DFT results

Crystal  Case  Method  Remark  Mean static permittivity  Static permittivity along a  Static permittivity along b  Static permittivity along c
rutile TiO2 with 2 Bi_Ti and 1 V_O per 8-f.u. cell  lowest arrangement found, stress-free, space group Cm, the ideal rutile cell's axes a ≤ b, single domain at 0 K and fixed strain  DFT (PBEsol)  the same calculation in r2SCAN+rVV10 missed its lab check; the cell is polar, so this may be a frozen ferroelectric's response; undoped rutile TiO2 comes out much too soft  34.3  31.7  31.7  39.5